## non-crystalline InGaZnO4 formed by cooling at 3 kelvin per picosecond, O atom (bonded to 1 In, 1 Ga and 2 Zn; 2.85 Å from the defect) at an O vacancy (charge 0; the missing O was bonded to 1 In, 1 Ga and 2 Zn; nearest metals Zn at 1.7 Å, Ga at 1.8 Å, Zn at 2.3 Å, In at 2.4 Å and Zn at 2.9 Å)
r2SCAN results
remark: such values missed their lab check; a learned potential made the glass
¹⁷O quadrupole coupling C_Q (eQV_zz/h): -1.54 MHz
EFG asymmetry parameter η: 0.68